Calculated properties

crystal & symmetry & functional & result \\
\hline
Mg2Cu2SnGe & No. 115 & r2SCAN+rVV10 & net magnetic moment μ 0.00 μB/atom \\
InI3 & C2/m & r2SCAN meta-GGA & V/N 42.1 Å³ per atom \\
LuBi3O6 & No. 148 & r2SCAN meta-GGA & net magnetic moment μ 0.00 μB/atom \\
Zr6Al5C9 & P63/mmc & r2SCAN+rVV10 & net magnetic moment μ 0.00 μB/atom \\